Computed values

(2×1)-reconstructed Si(100) carrying one H on every dimer atom, etch step H2O2(g) → H2O (near the surface, with no covalent bond to it) + O (on its neighbour Si and the site's own Si), with the surface's Si-Si (the named bond) parted (the first reaction of H2O2 near the Si-Si back bond of (*Si)2SiF2; once the site has reacted with 1 HF), A = 1.18 nm² per surface cell; transition-state theory on RPBE//r2SCAN+rVV10 (remark: r2SCAN+rVV10 missed its lab check on barriers; another bond may react more easily); base-10 logarithm of the forward rate per unoccupied site in s⁻¹, from the gas at 1 Torr, 25 °C: -9.0; base-10 logarithm of the forward rate per unoccupied site in s⁻¹, from the gas at 1 Torr, 250 °C: -4.3; base-10 logarithm of the forward rate per unoccupied site in s⁻¹, from the gas at 1 Torr, 600 °C: -1.6
OH-functionalized amorphous SiO2 (4.1 groups/nm²), reaction O-H* + SiH2Me2 → O-SiHMe2* + H2 (first ligand exchange), lateral cell size 1.45 nm²; transition-state theory on HSE06-D3(BJ)//r2SCAN+rVV10 with a ωB97M-V cluster correction (remark: r2SCAN+rVV10 missed its lab check on barriers; one patch of a glass that a learned potential made); log10 of the gas-surface reaction rate per available site (s⁻¹) at a reactant partial pressure of 1 Torr and 100 °C: -12.9; log10 of the gas-surface reaction rate per available site (s⁻¹) at a reactant partial pressure of 1 Torr and 200 °C: -9.9; log10 of the gas-surface reaction rate per available site (s⁻¹) at a reactant partial pressure of 1 Torr and 300 °C: -7.9; log10 of the gas-surface reaction rate per available site (s⁻¹) at a reactant partial pressure of 1 Torr and 400 °C: -6.5; log10 of the rate constant (s⁻¹) for reaction from the adsorbed state at 100 °C: -10.6; log10 of the rate constant (s⁻¹) for reaction from the adsorbed state at 200 °C: -5.8